Computed values

| Formula | Symmetry | Functional | Remark | Highest Γ-point phonon frequency [cm⁻¹] |
|---|---|---|---|---|
| AuBiF4 | Cmmm, no. 65 | DFT-PBEsol | without LO-TO splitting | 408 |